DFT results

With anisotropic Eliashberg theory in r2SCAN, we obtain for Sr3Hg2 in P4/mbm, No. 127 a superconducting transition temperature from anisotropic Eliashberg theory with the r2SCAN functional of 0.2 K. Calculations on Li2MgPb in Fm-3m, No. 225 with anisotropic Eliashberg theory in r2SCAN yield a superconducting transition temperature from anisotropic Eliashberg theory with the r2SCAN functional of 0.3 K. With anisotropic Eliashberg theory in r2SCAN, we obtain for ErNb4C5 in I4/m, No. 87 a superconducting transition temperature from anisotropic Eliashberg theory with the r2SCAN functional of 12.6 K. Calculations on NbZnAl2 in I4/mmm, No. 139 with anisotropic Eliashberg theory in r2SCAN yield a superconducting transition temperature from anisotropic Eliashberg theory with the r2SCAN functional of 0.0 K.